Crystal  Case  Theory  Remark  Migration activation energy Em of interstitial(cy) Cl parallel to [-100] [eV]
Cl diffusion along the coincidence interface of W(001) with TiN(001)  matched at 8:9 surface cells, rotated by 45°, TiN strained by -0.2% and -0.2%  GGA-PBEsol  the same calculation in r2SCAN missed its lab check; an idealized interface; may depend on the cell's width  2.72